Computed values

[DFT-HSE06] monoclinic Sn2O3 [P2_1/c]: magnetic moment = 0.00 μB/atom
[DFT-r2SCAN] orthorhombic ZnGaAlO4 [Imma]: formation energy = -2.45 eV/atom
[r2SCAN+rVV10] hexagonal LiBrO4·3H2O [P6_3mc]: calculated density = 2.48 g/cm³, energy relative to the most stable decomposition products = 93 meV per atom, cohesive energy = 3.29 eV/atom
[DFT-HSE06] calcium ferrite-type CaAl2O4 [Pnma]: computed smallest valence-to-conduction band separation at the same k-point = 6.76 eV
[DFT-r2SCAN] tetragonal LiSr2GaAs2F2 [P-4m2], (1 0 2) surface plane (remark: may be polar): surface formation energy = 0.63 J/m^2
[r2SCAN linear response] D019 Fe3Sn [P6_3/mmc], transition: Curie: mean-field Curie temperature from linear-response theory = 2141 K, Curie-Weiss temperature from linear response = 2141 K, magnon bandwidth from linear-response theory = 615 meV, spin stiffness D from linear-response theory = 332 meV Å²
[r2SCAN with spin-orbit coupling in second variation] rhombohedral Co4GaGe3 [R3]: orbital magnetic moment of the most magnetic atom (r2SCAN) = 0.018 μB
[DFT-r2SCAN] hexagonal YCo3B2 [P6/mmm]: calculated density = 7.42 g/cm³, energy relative to the most stable decomposition products = 34 meV per atom, cohesive energy = 5.52 eV/atom, density of states at the Fermi energy = 0.32 per eV per atom